First-principles data

[r2SCAN meta-GGA] Si, Bi substitutional paired with a N substitutional, charge 0, C3v symmetry: average N–Si bond length (3 bonds of the defect N, 64-site supercell, single k-point) = 1.847 Å, total magnetic moment (spin contribution) = 0 μB